r2SCAN+rVV10 run on thallium gallium uranium bromide TlGa2UBr8 (space group P2/m) finished: electron m* (∥ b) = 12 m0, electron effective mass m* along a direction tilted 11° from the reciprocal axis a* = 14 m0
r2SCAN run on nickel silicide NiSi64 (space group R-3m) finished: electron effective mass in the ab plane = 0.42 m0, electron effective mass m_e* along the c direction = 0.34 m0